| Crystal | Symmetry | Case | Theory | Remark | Result |
|---|---|---|---|---|---|
| hexagonal Li2Ba2SbBi | P-6m2 | - | DFT-LDA | doubtful: it includes the strain energy of another functional's geometry | formation energy -0.9 eV/atom |
| tetragonal MoNi2Cu | P4/mmm | - | vdW-DF3-opt1 | - | density of states within about 0.4 eV of the Fermi level 0.814 states/eV per atom |
| orthorhombic ScCoP (010) surface | Pnma | slab thickness = 7.4 Å | GGA-PBEsol | - | density of states within about 0.2 eV of the Fermi level 0.625 states/eV per atom |
| tetragonal BiSeO | I4/mmm | sulfur on the selenium site, 1-in-10 replacement | r²SCAN | - | lattice constant a 3.988 Å; lattice constant c 15.46 Å; mean distance from the doped site to its nearest neighbour 2.226 Å; change in volume per atom -0.815 % |